Calculated properties

Task: estimate the r2SCAN+rVV10 result for K2MnSe2S (space group P-1).
Answer: mean Bader basin volume (K) 21.7 Å³, mean Bader basin volume (Mn) 11.9 Å³, mean Bader basin volume (Se) 41.4 Å³ and mean Bader basin volume (S) 32.4 Å³

Q: What does r2SCAN+rVV10 give for Ge5 Sb1 Te4 (space group #139)?
A: The electrons per atom (filled shells, Ge 4s) is 1.8, the band centre from the Fermi level (filled shells, Ge 4s) is -7.64 eV, the electrons per atom (filled shells, Ge 4p) is 2.3, the electrons per atom (filled shells, Sb 5s) is 1.6, the band centre from the Fermi level (filled shells, Sb 5s) is -9.11 eV and the electrons per atom (filled shells, Sb 5p) is 3.1.

Q: What does r2SCAN+rVV10 give for Ce2 Cs1 Se6 (space group #71)?
A: The states at the Fermi level is 0.57 per eV per atom.

Task: estimate the r2SCAN+U result for F6 Tl2 V1 (space group #71).
Answer: computed least direct gap 1.44 eV and computed band gap with spin-orbit coupling 1.29 eV

Task: estimate the r2SCAN result for tetragonal NbRu.
Answer: electrons per atom (filled shells, Nb 4d) 4.0, band centre from the Fermi level (filled shells, Nb 4d) -3.25 eV, electrons per atom (filled shells, Ru 4d) 7.3 and band centre from the Fermi level (filled shells, Ru 4d) -3.24 eV

Task: estimate the r2SCAN result for Cu2 S1 Te2 Zr1 (space group #12).
Answer: hole mass (along b) 0.14 m_e, hole mass (at 7° from c) 0.92 m_e and hole mass (at 7° from the normal to the bc plane) 1.9 m_e

Task: estimate the r2SCAN+rVV10 result for Eu1 Sr2 Te3 (space group #164).
Answer: sizes of spin moments (with spin-orbit coupling, Eu) 6.88 μB and net spin moment (with spin-orbit coupling) 6.98 μB per formula unit

Task: estimate the r2SCAN result for Au1 Pt3 Sn4 Y2 (space group #115).
Answer: electrons per atom (filled shells, Y 4d) 2.0, band centre from the Fermi level (filled shells, Y 4d) -2.31 eV, electrons per atom (filled shells, Pt 5d) 9.1, band centre from the Fermi level (filled shells, Pt 5d) -3.73 eV, electrons per atom (filled shells, Au 5d) 9.6 and band centre from the Fermi level (filled shells, Au 5d) -5.28 eV

Task: estimate the HSE06 result for Eu1 Mg1 Rb2 Sb2 (space group #115).
Answer: computed least direct gap 1.54 eV

Task: estimate the r2SCAN+U result for Ce1 F8 Li2 U1 (space group #82).
Answer: nearest neighbours (Li–F) 1.89 Å, nearest neighbours (Ce–F) 2.38 Å and nearest neighbours (U–F) 2.39 Å

Task: estimate the r2SCAN result for Cr3 Se5 Tl1 (space group #12).
Answer: hole mass (at 3° from [10−1]) 2.1 m_e, hole mass (along b) 3.5 m_e and hole mass (at 24° from the normal to the ab plane) 3.8 m_e

Task: estimate the r2SCAN+rVV10 result for RbK2AgO (space group P4/mmm).
Answer: mean Bader charge (Rb) 0.73 e, mean Bader charge (K) 0.76 e, mean Bader charge (Ag) -0.77 e and mean Bader charge (O) -1.49 e